DFT results

CH₄/F-covered GaN(0001), 3 F per 4 top Ga, undissociated, 0.95 molecules/nm² by ωB97M-V//r2SCAN+rVV10 (remark: not checked against measurements; the slab has an unscreened polarization field; a bond of the surface opens) → adsorption energy (negative if bound) -0.25 eV
a-GaZnO (Ga:Zn = 1:5), O atom (bonded to 4 Zn; 3.42 Å from the defect) at interstitial H (charge -1; as H on metal; nearest metals Zn at 1.7 Å, Zn at 1.8 Å, Zn at 2.8 Å, Zn at 3.3 Å and Zn at 3.4 Å) by r2SCAN (remark: not checked against measurements; a learned potential made the glass; usually not the lowest form at this charge; without the cell's charged background, about 0.2 eV higher per unit of positive charge; with the core hole its sign may differ) → initial-state O 1s binding-energy shift (relative to its element's mean in the defect-free film) -0.57 eV, initial-state O 1s binding-energy shift (relative to the same atom without the defect) -0.01 eV